Computed values

Mg at a Σ = 11 (113)[1-10] symmetric tilt GB in body-centred cubic Mo, 0.99 nm² per solute atom by GGA-PBEsol (remark: only its sign in r2SCAN was checked against measurements) → Δ(2γ_int) per solute atom in the Rice-Wang model, solute at its most stable site on either fracture surface (negative = embrittling) -0.92 eV